First-principles data

LiAg3 (P63/mmc, hexagonal), +2% biaxial strain in the (0001) plane
functional: PET-OMat-S (machine-learned potential)
energy relative to the unstrained cell: 4.382 meV/atom
mean in-plane stress, positive in tension: 1.999 GPa

B1 indium nitride, -0.75% uniaxial strain along [001]
functional: MACE-MPA-0 (machine-learned potential)
energy relative to the unstrained cell: 0.476 meV/atom
uniaxial stress, positive in tension: -1.581 GPa

GeSc2Se2Te2 (I-4m2, tetragonal), +0.75% biaxial strain in the (001) plane
functional: MACE-MPA-0 (machine-learned potential)
energy relative to the unstrained cell: 1.242 meV/atom
mean in-plane stress, positive in tension: 0.976 GPa

Hg2Cd2SeSTe2 (Pmm2, orthorhombic), +1% biaxial strain in the (001) plane, other dimensions held
functional: Stillinger-Weber (force field)
energy relative to the unstrained cell: 1.934 meV/atom
mean in-plane stress, positive in tension: 1.019 GPa

Pb2SeTe (P4mm, tetragonal), +1% uniaxial strain along [001]
functional: r2SCAN
energy relative to the unstrained cell: 0.591 meV/atom
uniaxial stress, positive in tension: 0.603 GPa

HgZn3S2Se2 (Cm), -1.5% uniaxial strain along [100]
functional: r2SCAN
energy relative to the unstrained cell: 1.403 meV/atom
uniaxial stress, positive in tension: -1.258 GPa

HfSnO4 (P-3m1), +2% biaxial strain in the (0001) plane
functional: PBE+D3(BJ)
energy relative to the unstrained cell: 12.90 meV/atom
mean in-plane stress, positive in tension: 7.521 GPa

Ga2AlAs3 (Imm2, orthorhombic), +0.75% biaxial strain in the (001) plane
functional: PET-OMAD-S (machine-learned potential)
energy relative to the unstrained cell: 0.774 meV/atom
mean in-plane stress, positive in tension: 0.720 GPa

Sr2TiSnO6 (Fm-3m, cubic), +2% biaxial strain in the (001) plane
functional: SevenNet-l3i5 (machine-learned potential)
energy relative to the unstrained cell: 9.422 meV/atom
mean in-plane stress, positive in tension: 5.582 GPa

LaZrBr2, free-standing 2D crystal, +3.6% biaxial strain in its plane
functional: PET-OMat-S (machine-learned potential)
energy relative to the unstrained cell: 17.92 meV/atom
mean in-plane stress, positive in tension: 2.413 N/m

Ga7P4As2Sb (R3m, rhombohedral), +1.5% uniaxial strain along [0001]
functional: PBE
energy relative to the unstrained cell: 1.929 meV/atom
uniaxial stress, positive in tension: 1.866 GPa

In3GaTe2S2 (P3m1), +1.5% biaxial strain in the (0001) plane
functional: PET-MAD-S 1.6+D3(BJ) (machine-learned potential)
energy relative to the unstrained cell: 3.329 meV/atom
mean in-plane stress, positive in tension: 1.183 GPa

Ba4CaZr5O15 (Cmmm, orthorhombic), +2% uniaxial strain along [001], other dimensions held
functional: PBE
energy relative to the unstrained cell: 5.088 meV/atom
uniaxial stress, positive in tension: 5.280 GPa

SnSiSSe3, free-standing 2D crystal, -1.2% biaxial strain in its plane
functional: PBEsol
energy relative to the unstrained cell: 3.850 meV/atom
mean in-plane stress, positive in tension: -1.328 N/m

HfSiC2 (P63mc), +1% biaxial strain in the (0001) plane
functional: PBE
energy relative to the unstrained cell: 2.623 meV/atom
mean in-plane stress, positive in tension: 3.130 GPa

MgZnGe2O6 (R3, rhombohedral), -2.4% uniaxial strain along [11-20], other dimensions held
functional: rigid-ion Morse (force field)
energy relative to the unstrained cell: 6.953 meV/atom
uniaxial stress, positive in tension: -9.708 GPa

LiIO3 (P63), +3% uniaxial strain along [0001], other dimensions held
functional: PBEsol
energy relative to the unstrained cell: 1.553 meV/atom
uniaxial stress, positive in tension: 1.681 GPa

strontium dialuminate (C2/c, monoclinic), -3.6% uniaxial strain along [100], other dimensions held
functional: rigid-ion Morse (force field)
energy relative to the unstrained cell: 8.771 meV/atom
uniaxial stress, positive in tension: -6.418 GPa

HfZrNi2Sn2 (R3m, rhombohedral), +3% biaxial strain in the (11-20) plane
functional: PBE
energy relative to the unstrained cell: 23.95 meV/atom
mean in-plane stress, positive in tension: 6.369 GPa

wurtzite indium arsenide, -3% biaxial strain in the (0001) plane
functional: PBEsol
energy relative to the unstrained cell: 19.59 meV/atom
mean in-plane stress, positive in tension: -3.842 GPa

SiCO4 (P21, monoclinic), +2.4% biaxial strain in the (010) plane, other dimensions held
functional: PBE
energy relative to the unstrained cell: 6.089 meV/atom
mean in-plane stress, positive in tension: 3.810 GPa

W2S3Se (Cm), -2% biaxial strain in the (100) plane
functional: PET-OMAD-S+D3(BJ) (machine-learned potential)
energy relative to the unstrained cell: 13.81 meV/atom
mean in-plane stress, positive in tension: -6.640 GPa

PtNiGeSi (P4mm, tetragonal), +1.5% biaxial strain in the (010) plane
functional: PET-OMat-S (machine-learned potential)
energy relative to the unstrained cell: 3.013 meV/atom
mean in-plane stress, positive in tension: 2.172 GPa

HfZrTiSe6, free-standing 2D crystal, +0.75% biaxial strain in its plane
functional: WC
energy relative to the unstrained cell: 0.607 meV/atom
mean in-plane stress, positive in tension: 0.606 N/m

Ba2HfTe4 (I4/mmm, tetragonal), +2.4% biaxial strain in the (001) plane, other dimensions held
functional: PBEsol
energy relative to the unstrained cell: 12.23 meV/atom
mean in-plane stress, positive in tension: 2.112 GPa

Y3In2Al3N8 (Cm, monoclinic), -1.6% biaxial strain in the (001) plane
functional: PBEsol
energy relative to the unstrained cell: 7.532 meV/atom
mean in-plane stress, positive in tension: -6.319 GPa

wurtzite lithium fluoride (P63mc, hexagonal), -1% biaxial strain in the (0001) plane
functional: PBEsol
energy relative to the unstrained cell: 0.729 meV/atom
mean in-plane stress, positive in tension: -0.819 GPa

Fe2Co2Ni (R3m, rhombohedral), -1.5% uniaxial strain along [11-20]
functional: SevenNet-l3i5 (machine-learned potential)
energy relative to the unstrained cell: 2.061 meV/atom
uniaxial stress, positive in tension: -4.062 GPa

HfZr3O8 (I-42m), +1% uniaxial strain along [110]
functional: PET-OMat-S (machine-learned potential)
energy relative to the unstrained cell: 0.763 meV/atom
uniaxial stress, positive in tension: 2.139 GPa

CoPd2Au2Cu (Pm, monoclinic), +2% biaxial strain in the (001) plane
functional: EAM (force field)
energy relative to the unstrained cell: 8.438 meV/atom
mean in-plane stress, positive in tension: 4.395 GPa

cubic spinel cadmium indate, -2% biaxial strain in the (110) plane
functional: CHGNet 0.3.0 (machine-learned potential)
energy relative to the unstrained cell: 5.396 meV/atom
mean in-plane stress, positive in tension: -3.021 GPa

Y2Sc3N5 (C2/m), +1.5% biaxial strain in the (001) plane, other dimensions held
functional: PET-MAD-S 1.6 (machine-learned potential)
energy relative to the unstrained cell: 7.295 meV/atom
mean in-plane stress, positive in tension: 5.904 GPa